Simulation summary

reaction Si3H8* → SiH3SiH2* + SiH3* on Si-terminated IrSi(011) (axes b < a < c) precovered with 2.5 CH2CHCH2 per nm², A = 1.57 nm² by rev-vdW-DF2 (remark: this method missed its lab check on clean surfaces' barriers; it may split as it lands; the layer rearranges into a higher form than its reference, and a lower one may exist; the path may rise further; only an estimate, as no saddle converged; further bonds break past the saddle) → forward activation barrier from the adsorbed reactant 0.76 eV